Computed values

TiRuO3 in R3c, No. 161 / r2SCAN / hole mass (harmonic mean over directions) 1.103 m_e
Na3BS3 in C2/c, No. 15 / LDA / hole mass (harmonic mean over directions) 1.626 m_e
ordered WSe1.5Te0.5 in C2/m, No. 12 / r2SCAN+D3(BJ) / hole mass (harmonic mean over directions) 0.953 m_e
Sr3CaHg2Sn2 in P-4m2, No. 115 / BLYP (remark: doubtful: the gap is so narrow that the bands may be inverted) / hole mass (harmonic mean over directions) 0.085 m_e
Sc2Al3InN6 in P1, No. 1 / PBE / hole mass (harmonic mean over directions) 1.133 m_e / energy of mixing from ScIn2N3 and ScAl2N3 in the Cc structure 31.30 meV/atom
Cu2InScO4 in P-3m1 / PBEsol (remark: doubtful) / hole mass (harmonic mean over directions) 1.849 m_e
CdI2-type GeI2 / rev-vdW-DF2 (remark: doubtful) / hole mass (harmonic mean over directions) 0.800 m_e
InScGaAlO6 in Cm, No. 8 / WC (remark: doubtful) / hole mass (harmonic mean over directions) 2.130 m_e